Calculated properties

We ran HSE on As_Hf in monoclinic hafnium oxide (total magnetic moment 0 μB for q = -3 and 1 μB for q = -4) (remark: one charge is never the lowest (negative U); the same atoms are lower as another defect; a lower electronic state was found; it has rearranged away from the named sites; the host also self-traps holes; such energies were too low in their lab check) and found that its vertical emission energy for radiative hole capture at charge state -4 is 2.72 eV.